Compound  Space group  System  Method  Remark  Result
Ti6CSb2  P-62m  Cl substituting for C (Cl_C), on 1 of 6 sublattice sites  SOGGA  -  mean density of states in a window of roughly ±0.4 eV centred on E_F 0.934 states/eV per atom
Mn2BrI5  Amm2  -  vdW-DF2  -  mean density of states in a window of roughly ±0.4 eV centred on E_F 0.661 states/eV per atom; spin polarization near E_F 70.38 %; maximum local spin moment 3.697 μ_B
Hf4GaAlN2  Amm2  -  GAM  -  mean density of states in a window of roughly ±0.4 eV centred on E_F 0.320 states/eV per atom
Pd6Cu5Ge  Cmmm  -  GGA-PBEsol  -  mean density of states in a window of roughly ±0.4 eV centred on E_F 0.289 states/eV per atom; arithmetic mean of the Voigt and Reuss shear moduli 45.61 GPa; E_Hill 126.5 GPa; VRH Poisson's ratio 0.387; polycrystalline longitudinal sound velocity 4.774 km/s; polycrystalline transverse sound velocity 2.052 km/s
Sn3Ge2  I-4m2  neutral vacancy on the Sn sublattice (V_Sn) (site 1 of 3), simulation box of 30 atoms  r2SCAN+D3(BJ)  -  mean density of states in a window of roughly ±0.4 eV centred on E_F 0.211 states/eV per atom
Sr3Zn2Sn2  Immm  neutral Sn self-interstitial (Sn_i), simulation box of 35 atoms  HSE06  -  mean density of states in a window of roughly ±0.4 eV centred on E_F 0.347 states/eV per atom
RuNiAl12  Amm2  neutral Ru interstitial, 28-atom cell  HSE06  -  mean density of states in a window of roughly ±0.4 eV centred on E_F 0.313 states/eV per atom
Y3N2  R-3m  neutral N interstitial, 35-atom cell  r2SCAN+SOC  -  mean density of states in a window of roughly ±0.4 eV centred on E_F 0.493 states/eV per atom
Ba3ScTi2O9  P-3m1  -  GGA-PBEsol  -  mean density of states in a window of roughly ±0.4 eV centred on E_F 0.554 states/eV per atom; spin polarization near E_F -13.99 %; maximum local spin moment 0.083 μ_B
LaRhSn2  C2/m  Ba substituting for La (Ba_La) (14-fold site), on 1 of 8 sublattice sites  vdW-DF3-opt2  -  mean density of states in a window of roughly ±0.4 eV centred on E_F 0.542 states/eV per atom
Ca2SnSb2  C2/m  -  GGA-PBEsol  -  mean density of states in a window of roughly ±0.4 eV centred on E_F 0.394 states/eV per atom
La3Se4  I-43d  -  WC  -  mean density of states in a window of roughly ±0.4 eV centred on E_F 0.753 states/eV per atom
VNi2Al  Fm-3m  -  GGA-PBEsol  -  mean density of states in a window of roughly ±0.4 eV centred on E_F 1.067 states/eV per atom
W2C  Pbcn  V substituting for W, 1 in 16  TM  -  mean density of states in a window of roughly ±0.4 eV centred on E_F 0.481 states/eV per atom
HfWZn4  F-43m  -  r²SCAN  doubtful: the average over energy may be far from the value at the Fermi level itself, and can even change the other way  mean density of states in a window of roughly ±0.4 eV centred on E_F 0.566 states/eV per atom
GaSiTe4  I-4  Zn substituting for Ga (Zn_Ga), on 1 of 8 sublattice sites  LDA  -  mean density of states in a window of roughly ±0.4 eV centred on E_F 0.619 states/eV per atom
In6Se3S5  R3m  Pb substituting for In (Pb_In) (next to 4 S), on 1 of 12 sublattice sites  HSE06  -  mean density of states in a window of roughly ±0.4 eV centred on E_F 0.249 states/eV per atom
A-site-ordered perovskite LaRu4Cu3O12  -  -  SG4  -  mean density of states in a window of roughly ±0.4 eV centred on E_F 0.791 states/eV per atom
SrCa2Pd2  P4/mbm  neutral vacancy on the Pd sublattice (V_Pd), simulation box of 30 atoms  GGA-PBEsol  -  mean density of states in a window of roughly ±0.4 eV centred on E_F 0.484 states/eV per atom
ZrIr2Ni  P4/mmm  -  GGA-PBEsol  -  mean density of states in a window of roughly ±0.4 eV centred on E_F 0.763 states/eV per atom; arithmetic mean of the Voigt and Reuss shear moduli 132.7 GPa; E_Hill 340.1 GPa; elastic modulus C11 396.7 GPa; elastic modulus C12 179.5 GPa; elastic modulus C13 201.8 GPa
Zr2RuPd  P4/mmm  -  TASK  -  mean density of states in a window of roughly ±0.4 eV centred on E_F 0.751 states/eV per atom
Mg3Y3Au2Ag  P-62m  -  HSEsol+SOC  -  mean density of states in a window of roughly ±0.4 eV centred on E_F 0.611 states/eV per atom
Cs2PdCuCl6  I4/mmm  S substituting for Cl (S_Cl) (next to 1 Cu), on 1 of 24 sublattice sites  optPBE-vdW  -  mean density of states in a window of roughly ±0.4 eV centred on E_F 0.367 states/eV per atom
BaGa4Al3  P4/mmm  -  r2SCAN+SOC  -  mean density of states in a window of roughly ±0.4 eV centred on E_F 0.262 states/eV per atom
MgYAl4  P-3m1  -  AM05  -  mean density of states in a window of roughly ±0.4 eV centred on E_F 0.465 states/eV per atom
Y2Ir3Ga  R-3m  Ge substituting for Ga (Ge_Ga), on 1 of 4 sublattice sites  r²SCAN  -  mean density of states in a window of roughly ±0.4 eV centred on E_F 0.578 states/eV per atom
ZrNb3V8  P3m1  neutral Nb antisite on the vanadium site (Nb_V) (site 1 of 4), simulation box of 36 atoms  r2SCAN+D3(BJ)  -  mean density of states in a window of roughly ±0.4 eV centred on E_F 1.086 states/eV per atom
TiNbWAl9  Cm  neutral vacancy on the Al sublattice (V_Al) (next to 8 Al, 3 Nb and 1 Ti), simulation box of 36 atoms  HSE03+SOC  -  mean density of states in a window of roughly ±0.4 eV centred on E_F 0.282 states/eV per atom
TaW7  P4/mmm  Pb substituting for Ta (Pb_Ta), on 1 of 4 sublattice sites  GGA-PBEsol  -  mean density of states in a window of roughly ±0.4 eV centred on E_F 0.426 states/eV per atom
Ba2AgZn3Sb4  C222  In substituting for Zn (In_Zn) (4-fold site), on 1 of 9 sublattice sites  r²SCAN  doubtful: the cells may differ in a second way, such as a distortion that only some of them made, so their differences needn't come from the stated change  mean density of states in a window of roughly ±0.4 eV centred on E_F 0.199 states/eV per atom
Y6GaBi2  P31m  La substituting for Y (La_Y) (11-fold site), on 1 of 18 sublattice sites  HSE06  -  mean density of states in a window of roughly ±0.4 eV centred on E_F 0.938 states/eV per atom
Ge7SiC4  P3m1  neutral C vacancy (site 4 of 4), 36-atom cell  GGA-PBEsol  -  mean density of states in a window of roughly ±0.4 eV centred on E_F 0.230 states/eV per atom